DFT results

When TiBO3 (C2/c) is calculated with HSE06, the calculated bandgap is 2.57 eV.